DFT results

| formula | space group | functional | remark | result |
|---|---|---|---|---|
| MgAuScSiS4 | P21/c | r2SCAN+rVV10 | - | volume 20.1 Å³/atom |
| NdFeTe₃ | P-1 | r2SCAN+rVV10 | 4f moments left out | magnetic moment 0.00 μB/atom |
| Ca₃Mn₂Ni₄As₆ | I4/mmm | DFT (r2SCAN) | - | formation energy -0.74 eV/atom |
| Mn₃S₄ | P-1 | r2SCAN+rVV10 | - | formation energy -0.97 eV/atom |
| Ni₂FeSbO₆ | R3 | r2SCAN+U | - | formation energy -1.50 eV/atom |
| Li₉Fe₆V(PO₄)₈ | Pm | r2SCAN+U | - | volume 10.3 Å³/atom |
| spinel V₃O₄ | - | DFT (r2SCAN) | - | theoretical band gap 0.42 eV |
| MnIrGe | P-62m | r2SCAN+rVV10 | - | magnetic moment 1.34 μB/atom |